First-principles data

We ran rSCAN on a Ru substitutional on Ir (RuIr) in IrO2 (#136) (1 in 8) and found that its density of electronic states g(E) within roughly 0.4 eV on either side of the Fermi level is 0.467 states/eV per atom.
When a Ti substitutional on Si (TiSi) in B20 NiSi (1 in 16) is calculated with HSEsol, the density of electronic states g(E) within roughly 0.4 eV on either side of the Fermi level is 0.285 states/eV per atom.
We ran rMS-RPBEl on Sb substituting for Pd in PdTe2 (P-3m1) (1 in 9) (remark: doubtful) and found that its density of electronic states g(E) within roughly 0.4 eV on either side of the Fermi level is 0.455 states/eV per atom.
When a Pd substitutional on Au (PdAu) in Ti6PtAu (#200) (1 in 4) is calculated with HSE, the density of electronic states g(E) within roughly 0.4 eV on either side of the Fermi level is 0.788 states/eV per atom.
When W substituting for Cr in CrN (I4/m) (1 in 12) is calculated with SG4, the density of electronic states g(E) within roughly 0.4 eV on either side of the Fermi level is 0.703 states/eV per atom.
When Si2GeSn (R-3m) is calculated with MS-B86bl, the density of electronic states g(E) within roughly 0.4 eV on either side of the Fermi level is 0.036 states/eV per atom.
When a vanadium substitutional on Cr in ScCrO4 (#63) (1 in 6) is calculated with GGA-PBEsol, the density of electronic states g(E) within roughly 0.4 eV on either side of the Fermi level is 0.340 states/eV per atom, the spin polarization around the Fermi energy is 95.02 %, the total magnetization of the cell is 5 μB and the maximum atom-resolved spin moment is 0.753 μB.
When Nb2W5C7 (#187) is calculated with r²SCAN+SOC, the density of electronic states g(E) within roughly 0.4 eV on either side of the Fermi level is 0.329 states/eV per atom.